Computed values

Task: estimate the DFT-PBEsol result for the (1 1 0) face of InGaS3 [C2/m, no. 12] (11.0 Å film).
Answer: E_vac − E_CBM 5.33 eV

Q: What does DFT-PBEsol give for the (1 1 0) face of orthorhombic tridymite (SiO2) [C2221, no. 20] (8.7 Å film)?
A: The E_vac − E_CBM is 3.10 eV.
When SiO2 (amorphous) is measured, the electron affinity is 0.9 eV (300 K, approximate).

Task: estimate the HSE06@PBE result for the (11-20) face of Cd2MgS3 [P3m1, no. 156] (8.2 Å film).
Answer: E_vac − E_CBM 3.75 eV

Q: What does r2SCAN+rVV10 give for a sheet of SnSb2Se2Te2 [R3m] (1 layer) (remark: doubtful)?
A: The E_vac − E_CBM is 4.76 eV.

Q: What does DFT (r2SCAN) give for the (10-10) face of layered hexagonal AlN [P63/mmc, no. 194] (14.3 Å film)?
A: The E_vac − E_CBM is 2.39 eV.
Measurements on AlN (wurtzite, P63mc) find an electron affinity of 1.9 eV (298 K).

Task: estimate the DFT-PBEsol result for the (010) surface of CdPbO2 [P21/m] (6.0 Å film).
Answer: E_vac − E_CBM 3.07 eV

Task: estimate the HSE06@PBE result for B-site Sn in a sheet of BN (under +1.6% of biaxial strain in its plane, 1 in 16) (remark: doubtful).
Answer: E_vac − E_CBM 4.48 eV

Task: estimate the HSE06@PBE result for the (1 0 0) face of In2GaP3 [I-4m2, no. 119] (6.1 Å film).
Answer: E_vac − E_CBM 4.56 eV

Task: estimate the revPBE+D3(BJ) result for the (0001) face of K3P [P63/mmc, no. 194] (15.2 Å film).
Answer: E_vac − E_CBM 1.61 eV

Task: estimate the DFT-PBEsol result for a sheet of Si3H (with F for the outermost H).
Answer: E_vac − E_CBM 5.78 eV

Q: What does r2SCAN+rVV10 give for a sheet of Sn2S3Se [Cm, no. 8] (1 layer) (remark: doubtful)?
A: The E_vac − E_CBM is 5.15 eV.

Q: What does revPBE give for the (111) surface of antifluorite Mg2Sn [Fm-3m] (11.8 Å film)?
A: The E_vac − E_CBM is 3.26 eV.

Task: estimate the DFT-PBE result for the (1 0 0) face of Cd3Hg2SeTe4 [I-4m2, no. 119] (7.0 Å film).
Answer: E_vac − E_CBM 4.15 eV

Task: estimate the HSE06@PBE result for the (11-20) face of K4SeTe [R-3m, no. 166] (8.3 Å film).
Answer: E_vac − E_CBM 1.91 eV

Q: What does DFT-PBE give for the (11-20) face of MgZn2Te3 [P3m1, no. 156] (8.9 Å film)?
A: The E_vac − E_CBM is 3.48 eV.

Task: estimate the DFT (LDA) result for the (1 0 0) face of Ga5P4Sb [I-4m2, no. 119] (7.9 Å film).
Answer: E_vac − E_CBM 4.21 eV

Q: What does DFT-PBE give for the (1 1 1) face of antifluorite K2PtBr6 (11.5 Å film)?
A: The E_vac − E_CBM is 4.89 eV.

Task: estimate the DFT-PBE result for the (1 0 0) face of InGa2P2As [Imm2, no. 44] (4.0 Å film).
Answer: E_vac − E_CBM 3.60 eV

Task: estimate the DFT (r2SCAN) result for the (0 1 0) face of Sc2InN3 [Immm, no. 71] (6.9 Å film).
Answer: E_vac − E_CBM 2.58 eV

Q: What does DFT (LDA) give for the (1 1 0) face of chalcopyrite CdGeAs2 (4.2 Å film)?
A: The E_vac − E_CBM is 4.62 eV.

Task: estimate the hybrid DFT (HSE06) result for the (0 1 0) face of ZnCd2Hg3S3Te3 [Cm, no. 8] (13.0 Å film).
Answer: E_vac − E_CBM 4.47 eV

Q: What does DFT-PBEsol give for the (11-20) face of HgZnS2 [R3m, no. 160] (4.0 Å film)?
A: The E_vac − E_CBM is 4.01 eV.

Q: What does RPBE give for the (1 1 0) face of TiSnS4 [Imma, no. 74] (7.5 Å film)?
A: The E_vac − E_CBM is 5.32 eV.

Q: What does PBE+D3(BJ) give for a sheet of 1T-HfS2 [P-3m1, no. 164] (2 layers)?
A: The E_vac − E_CBM is 5.18 eV.

Q: What does DFT-PBEsol give for the (1 1 1) face of cubic SrCl2 (8.0 Å film)?
A: The E_vac − E_CBM is 1.98 eV.

Task: estimate the DFT (r2SCAN) result for the (11-20) face of HgMgTe2 [R3m, no. 160] (4.6 Å film).
Answer: E_vac − E_CBM 3.40 eV

Q: What does HSE06@PBE give for the (1 0 0) face of alpha-cristobalite-like CO2 (6.1 Å film)?
A: The E_vac − E_CBM is 3.66 eV.

Task: estimate the DFT-PBEsol result for the (11-20) surface of ilmenite-type LiNbO3 [R-3] (7.8 Å film).
Answer: E_vac − E_CBM 3.30 eV
In experiments on LiNbO3 (R3c), the electron affinity is 1.5 eV.

Task: estimate the HSEsol result for a sheet of Al2Ga4Se3S3 (remark: doubtful).
Answer: E_vac − E_CBM 3.64 eV

Q: What does PBE+D3+SOC give for a sheet of hexagonal GaTe (2 layers)?
A: The E_vac − E_CBM is 4.06 eV.

Task: estimate the DFT-PBEsol result for a (001) film of PbF2 (about 8 Å thick, with Sr for the outermost Pb).
Answer: E_vac − E_CBM 1.82 eV

Task: estimate the DFT-PBE result for the (11-20) face of Sn2GeSi [R3m, no. 160] (8.7 Å film, hydrogen-capped).
Answer: E_vac − E_CBM 3.73 eV